{"formula": "bare Ru(0001)", "case": "O atom (bonded to C, and to Ru of the surface; one of 2 alike) of intact adsorbed CoCp(CO)2, coverage 0.99 per nm²", "xc": "r²SCAN ΔSCF on r²SCAN+rVV10 geometries", "remark": "its lab check passed, but had no case like this; at best metastable, as a reacted form is lower", "binding energy of the O 1s photoemission line (zero at the Fermi level, calibrated using one measured line) [eV]": 530.73}
{"formula": "Σ41 (540)[001] symmetric tilt grain boundary in bcc Mo", "xc": "RPBE", "remark": "not checked against measurements", "W_sep [J/m^2]": 4.26}
{"formula": "hydroxylated m-ZrO2(-111) with 4.5 bridging OH/nm²", "case": "H2O adsorbed on a full inhibitor layer of aniline (bound by aniline + OH* → C6H6N* + H2O; 2.3 per nm²), 1.33 nm² of surface per supercell", "xc": "transition-state theory on optB88-vdW//r²SCAN+rVV10", "remark": "r2SCAN+rVV10 missed its lab check on layers' densities and losses", "Arrhenius parameter Ea of molecular desorption at 250 °C [eV]": 0.76, "log10 of the first-order rate constant for molecular desorption in s⁻¹ at 150 °C": 7.2, "log10 of the first-order rate constant for molecular desorption in s⁻¹ at 250 °C": 8.9, "log10 of the first-order rate constant for molecular desorption in s⁻¹ at 350 °C": 10.1, "log10 of the first-order rate constant for molecular desorption in s⁻¹ at 450 °C": 10.9}
{"formula": "amorphous ternary oxide containing indium and gallium in a mole ratio of 3 to 1", "case": "O atom (bonded to 2 In and 2 Ga at 1.99 to 2.22 Å), pristine structure from quench run 1", "xc": "HSE06 on r²SCAN geometries", "remark": "such values missed their lab check; a learned potential made the glass", "¹⁷O C_Q [MHz]": 2.36}
{"formula": "sinoite (disilicon dinitride oxide)", "case": "Cd_Si defect", "xc": "DD-RSH-CAM", "d_min(Cd–O), q = +4 [Å]": 2.19, "Cd off-site displacement, q = +4 [Å]": 2.85, "d_min(Cd–O), q = +2 [Å]": 2.07, "Cd off-site displacement, q = +2 [Å]": 2.11, "d_min(Cd–O), q = 0 [Å]": 1.96, "Cd off-site displacement, q = 0 [Å]": 0.45}
{"formula": "TS of the addition channel leading to Mo(HCOO)(OH)I2 in the gas-phase reaction of MoO2I2 with HCHO", "case": "S = 0 pathway, step 2 of 2", "xc": "ωB97X-D3(BJ)", "unsigned imaginary frequency νi [1/cm]": 1710, "r(Mo–C) for the extra bond linking the two reactants [Å]": 2.38, "Mayer bond order of the extra molybdenum–carbon bond connecting the two reactant fragments": 0.20, "r(Mo–O) for the extra bond linking the two reactants [Å]": 1.99, "Mayer bond order of the extra molybdenum–oxygen bond connecting the two reactant fragments": 0.86, "sum of Hirshfeld charges on the atoms of the first reactant [e]": 0.00}
{"formula": "SiCl2F* → SiCl2* + F* on the Si-terminated Mo5Si3(110) surface", "xc": "harmonic transition-state theory on rev-vdW-DF2", "remark": "this method missed its lab check on barriers", "log10 k_fwd (s⁻¹) at 200 °C": 6.8, "log10 k_fwd (s⁻¹) at 300 °C": 7.9, "log10 k_fwd (s⁻¹) at 400 °C": 8.6, "log10 of the reverse rate constant in s⁻¹ at 300 °C, per site at unit coverages": 7.4}
{"formula": "Ni in place of one Rh atom 2.2 Å below the Rh(111) surface", "xc": "RPBE on rescaled rev-vdW-DF2 geometries", "remark": "the same calculation in rev-vdW-DF2 missed its lab check on pure metals", "Ni-for-Rh replacement energy (reference states: ferromagnetic solid for Ni, elemental solid for Rh) [eV]": 0.13, "segregation energy relative to the equivalent site 4.3 Å below the surface (negative if this site is favored) [eV]": -0.12}
{"formula": "tungsten disilicide (WSi2)", "sg": "I4/mmm, no. 139", "case": "suspended 1.06 nm diameter [100]-oriented nanowire, 21 atoms per unit cell, composition W7Si14", "xc": "RPBE on rescaled r²SCAN geometries", "remark": "functionals differ widely on its moments; its moments gain little, and may vanish with more k-points", "max. site magnetic moment [μB]": 0.00}
{"formula": "gas-phase reaction LaCp3 + H2O → LaCp2(OH) + CpH", "xc": "ωB97M(2)//PBE0-D3(BJ)", "remark": "not checked against measurements; the saddle lies below the separated products; the barrier from the reactants' complex may be much higher", "Δ‡H (one step, 298 K, from separated reactants) [kJ/mol]": 36.2}
{"formula": "gas-phase dissociative ionization e⁻ + i-C3F7 → C3F6 + F⁺ + 2 e⁻", "case": "parent molecule: heptafluoroisopropyl radical", "xc": "ωB97M-V//ωB97X-D3(BJ)", "remark": "not checked against measurements", "0 K thermochemical threshold energy [eV]": 20.26}
{"formula": "Si vacancy near the SiO2/4H-SiC(0001) and (000-1) interfaces", "case": "0.7 Å into the 4H-SiC from interface 1, the Si face, (0001), of 4H-SiC against SiO2, at a site bonded to 3 C + 1 O", "xc": "hybrid DFT (HSE06)", "remark": "one site in one model; the defect moves or rebonds away from this site; includes a wider rearrangement of the stack; this method missed its lab check", "position of the +2/+1 charge transition level relative to the valence-band maximum of 4H-SiC [eV]": 1.17, "EC − ε(+2/+1) of 4H-SiC [eV]": 1.96, "Et − Ev (+2/+1), a-SiO2 [eV]": 3.35, "conduction band minimum of amorphous SiO2 minus the (+2/+1) charge transition level [eV]": 4.12, "position of the +1/0 charge transition level relative to the valence-band maximum of 4H-SiC [eV]": 2.22, "EC − ε(+1/0) of 4H-SiC [eV]": 0.91}
{"formula": "perovskite-type KTaO3", "case": "coherently strained (001) film, biaxial ε∥ = -2%, P4mm symmetry, referred to pseudocubic axes with b ≥ a", "xc": "PBEsol on r²SCAN+rVV10 geometries", "remark": "not checked against measurements", "average BEC of O along a [e]": -3.24, "average Z*bb(O) [e]": -3.24, "⟨Z*cc⟩ of O [e]": -2.85}
{"formula": "reaction [Cu(H2O)4]⁺ + NCS⁻ ⇌ [Cu(NCS)(H2O)3] + H2O in water", "case": "ligand, in any protonation state: thiocyanate", "xc": "ωB97M-V/SMD//B3LYP-D4 with 12 explicit outer waters plus a DLPNO-CCSD(T) correction found without them", "remark": "the same calculation in ωB97M-V/SMD missed its lab check; the method's mean absolute error on like measurements is 2.3 log units", "lg K for complex formation at 25 °C": 6.2}
{"formula": "amorphous Al2O3 with 7.2 OH per nm²", "case": "reaction EtSH → SEt* + H* (by S-H scission; EtSH = ethanethiol), 1.11 nm² cell", "xc": "r²SCAN+rVV10", "remark": "one patch of a glass that a learned potential made; the slab has a lower form", "H–O separation at the saddle point for the bond that forms [Å]": 1.20, "S–Al separation at the saddle point for the bond that forms [Å]": 2.40, "dTS(S–H) of the bond cleaved in the reaction [Å]": 1.66, "lower limit on the imaginary-mode wavenumber at the TS [1/cm]": 600}
{"formula": "platinum silicide (PtSi)", "sg": "Pnma, no. 62", "case": "(011) facet, outer planes as cut: Si2/Pt2/Pt2/Si2 at depths of 0.0/0.9/1.2/2.1 Å, axes: 5.7 × 3.6 × 6.0 Å", "xc": "optB88-vdW//rev-vdW-DF2", "remark": "not checked against measurements", "WF [eV]": 5.10, "experiment": "PtSi (Pnma): work function = 5.4 eV (approximate mid-value of reported values)"}
{"formula": "amorphous InGaZnO4", "case": "Ga atom (bonded to 5 O; to 6 O without the defect; 2.49 Å from the defect) at an O vacancy holding one H (charge -1; as H on metal; the missing O was bonded to 1 In and 3 Ga; nearest metals Ga at 2.0 Å, Ga at 2.2 Å, Ga at 2.5 Å, In at 2.5 Å and In at 2.9 Å)", "xc": "LAK on r²SCAN geometries", "remark": "such values missed their lab check; a learned potential made the glass; metals trap two of the electrons, and in HSE06 such forms are almost never as stable as charge +1", "gallium-71 quadrupolar coupling C_Q [MHz]": 18.5}
{"formula": "amorphous In-Ga-Zn oxide (In:Ga:Zn = 4:1:1)", "case": "O atom (bonded to 4 In at 2.10 to 2.26 Å), defect-free, quenched sample 2", "xc": "LAK on r²SCAN geometries", "remark": "such values missed their lab check; a learned potential made the glass", "¹⁷O C_Q [MHz]": 2.87}
{"formula": "polar orthorhombic (Pca21) Hf0.5Zr0.5O2", "case": "(001) film at +2% biaxial strain, one quasi-random Hf16Zr16O64 cell, lowest unconstrained path found for polarization reversal in 32 formula units", "xc": "HSE06 on r²SCAN+rVV10 geometries", "calculated energy band gap (at the transition state) [eV]": 5.82}
{"formula": "wz-AlN:Ca,Hf with 16.7% Ca and 16.7% Hf as percentages of all cation sites", "case": "(0001) thin film under -1% biaxial strain, one quasirandom Al32Ca8Hf8N48 supercell, monodomain state", "xc": "DFT (r2SCAN)", "remark": "the same calculation in r2SCAN+rVV10 missed its lab check", "clamped-film piezoelectric coefficient d33,f along the film normal [pm/V]": 5.83}
{"formula": "rutile germanium dioxide", "sg": "P42/mnm, no. 136", "case": "C_Ge defect", "xc": "hybrid DFT (HSE06)", "remark": "the host's gap may be too narrow", "transition level ε(4+/3+) measured from the VBM [eV]": 0.44, "transition level ε(4+/3+) measured down from the CBM [eV]": 3.36, "transition level ε(1+/0) measured from the VBM [eV]": 0.72, "transition level ε(1+/0) measured down from the CBM [eV]": 3.08}
{"formula": "complex of two neighboring same-plane S vacancies in a suspended monolayer of puckered GeS", "xc": "hybrid DFT (HSE06)", "remark": "a further charge may be stable", "thermodynamically stable charge state with the Fermi level at mid-gap [e]": 0.00, "highest accessible stable charge state q [e]": 1, "smallest stable q (signed) [e]": -1}
{"formula": "bare Cu(111) surface", "case": "reaction RuO4 → RuO3* + O* at a full inhibitor layer of methanesulfonic acid (bound by MeSO3H → CH3SO3* + ½ H2; 5.4 per nm²), less one molecule per cell,, 1.48 nm² of surface per supercell", "xc": "r²SCAN+rVV10", "remark": "not checked against measurements; the inhibitors move aside, over an unknown barrier; the reference layer relaxed to a lower form", "transition-state energy relative to the separated reactants [eV]": -1.07, "activation barrier relative to the adsorbed state [eV]": 0.96, "ΔETS = ETS(with inhibitor) − ETS(without inhibitor), best site on each surface [eV]": 1.74, "reaction energy before product desorption, relative to the separated reactants [eV]": -1.43}
{"formula": "Au", "sg": "Fm-3m", "case": "Li on Au's site", "xc": "DFT-PBEsol", "remark": "this method missed its lab check", "hydrostatic strain-induced shift in formation energy at ΔV/V = -1.5% [meV]": -64, "hydrostatic strain-induced shift in formation energy at ΔV/V = +1.5% [meV]": 55, "change in defect formation energy at -2% biaxial strain in the (111) plane [meV]": -63, "change in defect formation energy at +2% biaxial strain in the (111) plane [meV]": 40, "change in defect formation energy at -1% strain under uniaxial stress along [100] [meV]": -3, "change in defect formation energy at +1% strain under uniaxial stress along [100] [meV]": 2}
{"formula": "gas-phase dissociative ionization e⁻ + SiH3(nBu) → SiH2(nBu)⁺ + H + 2 e⁻", "xc": "ωB97M-V//ωB97X-D3(BJ)", "remark": "not checked against measurements", "0 K thermochemical threshold energy [eV]": 10.49}
{"formula": "reaction Ni(EtCp)* → Ni(cyclo[C(CHCH3)CHCHCHCH])* + H* on Al/Ni-terminated NiAl(110)", "xc": "rev-vdW-DF2", "remark": "this method missed its lab check", "ETS − EIS, with the adsorbed reactant as initial state [eV]": 1.03}
{"formula": "amorphous SiO2 capped with amorphous HfO2", "case": "Si atom (bonded to 4 O at 1.59 to 1.71 Å; 2.1 Å from the defect's centre; 1.6 Å into the amorphous SiO2 from the interface) at an O vacancy (charge +2; 0.3 Å into the amorphous HfO2 from the interface) in a stack", "xc": "hybrid DFT (HSE06)", "remark": "one small model of the interface; includes a wider rearrangement of the stack; atoms move off their sites", "silicon partial atomic charge (IAO scheme, ground state) [e]": 1.80}
{"formula": "excess Bi atom in non-crystalline SiO2", "case": "Fermi level in the centre of the gap", "xc": "r²SCAN+rVV10 on r²SCAN geometries", "remark": "not checked against measurements; a learned potential made the glass", "most stable charge state [e]": 0.00}
{"formula": "C", "sg": "Fd-3m", "case": "recoiling C atom, bonded to 4 C, 184-atom cell at 0 K, kicked along [-1 -0.48 0.9], 16° from pointing at a bonded neighbour, on a line that passes 0.4 Å from the C atom 1.5 Å ahead, one trajectory after a recoil of 56.3 eV", "xc": "RPBE on r²SCAN geometries", "remark": "not checked against measurements", "trajectory's peak potential energy above that of the defect-free crystal [eV]": 44.41}
{"formula": "cobalt disilicide (CoSi2)", "case": "(132) facet, CaF2 type, unreconstructed, vicinal of (111), intact Si-Co-Si terrace layer, 2nd lowest-energy edge (PBEsol, midpoint μ), min. CN = 5 at Si, stoichiometric", "xc": "LDA on rescaled PBEsol geometries", "remark": "not checked against measurements", "WF [eV]": 5.09}
{"formula": "Mo(CH3NCH2)(N(CH3)2) adsorbed on Mo/N-terminated β-Mo2N(001)", "xc": "rev-vdW-DF2", "net atoms-in-molecules (AIM) charge of the adsorbate [e]": -0.40, "adsorption-induced work function shift Δφ for a surface area of 1.08 nm² per adsorbate [eV]": -0.85, "highest harmonic wavenumber of the adsorbate [1/cm]": 3045}
{"formula": "gas-phase reaction F2 → 2 F", "xc": "ωB97M(2)//PBE0-D3(BJ)", "remark": "not checked against measurements", "reaction enthalpy at 298 K [kJ/mol]": 147.9}